Calculated properties

formula & space group & functional & result \\
\hline
CoCrP & #62 & DFT (r2SCAN) & ⟨V$_{Bader}$⟩(Cr) 9.7 Å^3; ⟨V$_{Bader}$⟩(Co) 10.4 Å^3; ⟨V$_{Bader}$⟩(P) 14.3 Å^3 \\
Cu$_8$Pd$_3$Ca & #156 & DFT (r2SCAN) & ⟨V$_{Bader}$⟩(Ca) 11.5 Å^3; ⟨V$_{Bader}$⟩(Pd) 17.5 Å^3; ⟨V$_{Bader}$⟩(Cu) 12.2 Å^3 \\